Computed values

We ran r2SCAN ΔSCF on an O atom (neighbours Zn at 1.88 Å (which has 4 O), Zn at 1.96 Å (4 O), Zn at 2.00 Å (3 O), Zn at 2.02 Å (4 O); 3.57 Å from the defect) at an O vacancy holding one H (charge -1; as H on metal; the missing O was bonded to 1 In, 1 Ga and 2 Zn; nearest metals Zn at 1.7 Å, Zn at 1.8 Å, Ga at 1.8 Å, In at 2.6 Å and Zn at 3.3 Å) in amorphous InGaZnO4 (cooled at 270 K/ps) (remark: not checked against measurements; a learned potential made the glass; it may ionize in a larger cell; metals trap two of the electrons, and in HSE06 such forms are almost never as stable as charge +1; without the cell's charged background, about 0.2 eV higher per unit of positive charge) and found that its E$_{B}$(O 1s) − ⟨E$_{B}$(O 1s, defect-free film)⟩ is -0.40 eV. We ran r2SCAN+rVV10 on the band of the N-H stretch of weakly hydrogen-bonded NH bonded to two Si (one mode per cell) on amorphous Si3N4 with 4.3 F and 4.3 NH per nm² (simulation cell of 1.2 nm²) (remark: such values missed their lab check in r2SCAN+rVV10; one small patch, and a learned potential made the glass) and found that its ν̃_harm is 3542 cm⁻¹ and its ω$_{harm}$ (D in place of H) is 2592 cm⁻¹. We ran r2SCAN molecular dynamics on the recoil ejection of H from the surface of Si(111), with one OH on each top Si atom (kick along the outward normal to the H atom, which has 1 H-O bond to the surface and lies 0.01 Å below the highest atom, 1.15 nm² cell at 0 K, one trajectory after a recoil of 5.394 eV) and found that its spin moment inside the atomic spheres of the hydrogen at 1.76 fs is 0.00 Bohr magnetons, its spin moment inside the atomic spheres of the hydrogen at 4.14 fs is 0.00 Bohr magnetons, its spin moment inside the atomic spheres of the hydrogen at 9.08 fs is 0.33 Bohr magnetons and its spin moment inside the atomic spheres of the hydrogen at 16.5 fs is 0.38 Bohr magnetons. We ran r2SCAN ΔSCF on r2SCAN+rVV10 geometries on a C atom (bonded to 3 H and C; 4.5 Å above the adsorbate-free surface's top heavy atom) of intact adsorbed acetylacetone (enol) on Ru(0001) slab with an ordered (2×2) overlayer of O adatoms in threefold hcp positions (¼ monolayer) (surface coverage 0.99 nm⁻²) (remark: its lab check passed, but had no case like this; the hole is probably overscreened in this small cell; a charge-transfer final state, so the main line may lie higher) and found that its C 1s XPS peak position on a Fermi-referenced binding-energy scale calibrated with one measured line is 285.94 eV. When Si$_{3}$Ge in the P-4m2 structure with 6.25% substitution of Ge by B (7.5×10²⁰ cm⁻³) (non-SOC calculation, ordered alloy host at its undoped r2SCAN lattice constants, periodic neutral impurity array) is calculated with TASK on r2SCAN geometries (remark: the same calculation in HSE06 missed its lab check), the calculated E$_{g}$(doped) − E$_{g}$(undoped), taken between host-like band edges is 0.009 eV. We ran r2SCAN with HSE06 band edges + a polaron self-interaction correction on sodium substituting for hafnium (Na$_{Hf}$) in monoclinic hafnia (optimal growth conditions for doping, Na at -2.29 eV and Hf at -9.21 eV on a chemical-potential scale where the pure elements are 0) (remark: not checked against measurements) and found that its defect formation energy at the valence band maximum (q = -2) is 7.42 eV. We ran TASK on a Ga vacancy with added 2 H near the interface of amorphous Al2O3 on amorphous InGa3Zn2O8 (2.2 Å into the amorphous InGa3Zn2O8 from interface 1) (remark: one site in one model; the glass itself may hold the carrier; includes a wider rearrangement of the stack; the same calculation in HSE06 missed its lab check) and found that its E(+3/+2) − E$_{V}$, with E$_{V}$ of amorphous InGa$_{3}$Zn$_{2}$O$_{8}$ is 0.26 eV, its E(+2/+1) − E$_{V}$, with E$_{V}$ of amorphous InGa$_{3}$Zn$_{2}$O$_{8}$ is 0.21 eV and its E(+1/-1) − E$_{V}$, with E$_{V}$ of amorphous InGa$_{3}$Zn$_{2}$O$_{8}$ is 0.10 eV. When a freestanding ZnO thin film with (0001) orientation and 2 cation layers derived from the wurtzite structure (P63mc) (2×2 in-plane supercell, A = 36 Å², 2 OH⁻ added to the positive termination and an equal number of H⁺ to the negative one) is calculated with one-shot HSE06 on r2SCAN+rVV10 orbitals and geometries (remark: this method missed its lab check; sensitive to the arrangement of H; the k-mesh can miss a band edge), the ionization energy from the bulk VBM at the positive polar surface is 5.31 eV and the bulk-referenced ionization potential of the negatively polarized surface is 6.30 eV. When Ir_5 on clean β-Mo$_{2}$N(001) (prior to any reaction with the substrate) is calculated with r2SCAN+rVV10 (remark: this method missed its lab check; rests on an intact structure that is metastable against reacting with the surface; the slab's magnetism may be an artefact), the energy of the heaped or upright form less the flat-lying form is 0.33 eV. When the etch step (*O)Si(CH3)3 + HF(g) → *OH + SiF(CH3)3(g) (HF breaking the last Si-O back bond) on (101) surface of α-cristobalite SiO$_{2}$ bearing 2.4 trimethylsiloxy and 2.4 OH groups per nm² (cell area 1.63 nm²) is calculated with transition-state theory on ωB97M-V//r2SCAN+rVV10 with a CCSD(T) cluster correction (remark: r2SCAN+rVV10 missed its lab check on barriers), the log10 of the rate in s⁻¹ at which a free site reacts over the barrier with the gas at 1 Torr, 25 °C is -14.1, the log10 of the rate in s⁻¹ at which a free site reacts over the barrier with the gas at 1 Torr, 250 °C is -7.1, the log10 of the rate in s⁻¹ at which a free site reacts over the barrier with the gas at 1 Torr, 600 °C is -3.3, the log10(k/s⁻¹) from the adsorbed state at 25 °C is -11.3, the log10(k/s⁻¹) from the adsorbed state at 250 °C is -1.0 and the log10(k/s⁻¹) from the adsorbed state at 600 °C is 4.4. We ran r2SCAN+rVV10//rev-vdW-DF2 on the reaction 2 CoCp2(g) + 5 Al(CH3)3(g) + 35/2 H2(g) → Co2Al5(s) + 10 C2H4(g) + 15 CH4(g) (remark: this method missed its lab check, putting depositions too far uphill) and found that its electronic reaction energy ΔE$_{r}$ is -15.24 eV, its reaction Gibbs energy at 200 °C with all gaseous species at partial pressures of 1 bar is -12.63 eV, its reaction Gibbs energy at 300 °C with all gaseous species at partial pressures of 1 bar is -12.65 eV and its reaction Gibbs energy at 400 °C with all gaseous species at partial pressures of 1 bar is -12.58 eV. When a palladium interstitial defect (Pd$_{i}$) in 2H-tungsten diselenide is calculated with r2SCAN+rVV10 with HSE06 band edges (remark: a lower state may be missing; a further charge may be stable), the single stable charge state of the dopant is 0.00 e. When the aqueous reaction HF + H12N4O2Si4 (SMILES O[Si]1(O)N[SiH2]N[SiH2]N[SiH2]N1) → SiF(OH)2(NHSiH2NHSiH2NHSiH2NH2) (1 M undissociated species in pure water, implicit solvent only) is calculated with r2SCAN-D4/SMD//B3LYP-D4 (remark: checked against only a few measurements; the continuum hydrates HF too weakly), the free-energy change ΔG from reactants to products at 25 °C is -67.1 kJ mol⁻¹. When the elementary step cyclo[C(CHCH$_{3}$)CHCHCHCH]* → cyclo[C(CHCH$_{2}$)CHCHCHCH]* + H* on the Ni(111) surface is calculated with harmonic transition-state theory on rev-vdW-DF2 (remark: this method missed its lab check on barriers), the log10 of the rate constant of the forward reaction in s⁻¹ at 200 °C is 8.6, the log10 of the rate constant of the forward reaction in s⁻¹ at 300 °C is 9.3, the log10 of the rate constant of the forward reaction in s⁻¹ at 400 °C is 9.9, the log10 of the backward rate constant in site⁻¹ s⁻¹ at 300 °C and unit coverages is 6.8 and the log10 of the reaction probability per incident gas molecule at 300 °C is 0.0. When the decomposition of chemisorbed or physisorbed SiCl$_{3}$I to surface-bound SiCl$_{2}$I and Cl on Co/Si-terminated CoSi(100) is calculated with optB88-vdW//rev-vdW-DF2 (remark: not checked against measurements), the energy change of the surface reaction, each species adsorbed on its own is -1.37 eV. We ran r2SCAN+rVV10 on Mg_3/α-Al$_{2}$O$_{3}$(0001) (clean surface) (most stable of the structures adsorbed flat) and found that its smallest Mg-Mg separation within the cluster is 3.12 Å, its shortest bond length to surface O is 2.03 Å, its total Bader charge of the cluster is 4.15 e, its net spin magnetization of the cluster by Hirshfeld partitioning is 0.0 Bohr magnetons and its cluster–support adhesion energy, E$_{adh}$ (gas-phase cluster fixed in the adsorbed geometry as reference, positive for binding) is 5.26 eV.